First-principles data

Formula & Case & Method & Remark & Bond length d(O-Hf) [Å] & Surface–adsorbate O–Hf bond length [Å] & d(H···A) of the H-bond accepted from O [Å] \\
\hline
hydroxylated monoclinic HfO2 (-111) facet with 2.3 terminal OH and 2.3 μ-OH groups per nm² & surface O atom (bonded to Hf, and to Hf of the adsorbate; accepting an H bond from O; level with the adsorbate-free surface's top heavy atom) beside the adsorbed product of the step O-Hf(NMe2)3* + O3 → O-Hf(NMe2)2(NMeCH2-OOOH)* (earlier: Hf(NMe2)4 binds at O-H and loses NMe2 as HNMe2), surface coverage 0.76 nm⁻² & r²SCAN+rVV10 & the product may have lower forms & 2.03 & 1.94 & 1.90 \\